Crystal	System	Functional	Remark	Result
amorphous SiO2 with 4.1 F per nm²	etch step (*O)3SiF + HF(g) + NH3(g) → (*O)2SiF2 + *OH + NH3(g) (HF breaking the Si-O back bond, with NH3 as the proton's relay), at the Si that starts bonded to F at 1.56, O at 1.61, O at 1.62 and O at 1.64 Å, whose 1.64 Å bond breaks, 1.45 nm² cell	HSE06-D3(BJ)//r2SCAN+rVV10 with a CCSD(T) cluster correction	not checked against measurements; one patch of a glass that a learned potential made; one site of one small amorphous model; the surface is metastable, as it has a lower form	E_coads (both molecules before reaction, negative when bound) -1.08 eV; E(separated products) − E(separated reactants) -1.17 eV; ΔE_rxn from isolated reactants to adsorbed products (before desorption) -1.92 eV; desorption energy E_des of the volatile product 0.75 eV
β-Si3N4(0001) surface with 6.0 Cl atoms and 6.0 NH groups per nm²	etch step (*N)2(*NH)SiCl + HF(g) + HF(g) → (*N)(*NH)SiClF + *NH + HF(g) (HF breaking the Si-N back bond (to *N), with a second HF as the proton's relay), 1.50 nm² surface cell	HSE06-D3(BJ)//r2SCAN+rVV10 with a ωB97M-V cluster correction	not checked against measurements	E_coads (both molecules before reaction, negative when bound) -0.51 eV; E(separated products) − E(separated reactants) 0.39 eV; ΔE_rxn from isolated reactants to adsorbed products (before desorption) 0.18 eV